DFT results

[r²SCAN] Ca17CuMo5ReO36 [No. 1], (110) facet: specific surface energy = 0.91 J/m2
[r²SCAN] Ti2RuPd2 intermetallic [No. 139], (001) facet: specific surface energy = 1.80 J/m2
[PBEsol] Cu3Au-type MgPt3, (211) facet: specific surface energy = 2.02 J/m2
[r2SCAN+rVV10] CsCdZn3Ga3Al2Te3Se9 [No. 1], (010) facet: specific surface energy = 0.49 J/m2